First-principles data

Crystal; Symmetry; Theory; Shortest Pt–Sn bond length [Å]; NN Pt–Pt separation [Å]; Shortest Pt–Ag bond length [Å]
Pt9AgSn2; P4/mmm; r2SCAN; 2.79; 2.82; 2.83